Simulation summary

## HfCrAu6 [P4/mmm, No. 123]
MACE-MPA-0 (machine-learned potential) results
remark: not the ground state
bulk modulus: 130 GPa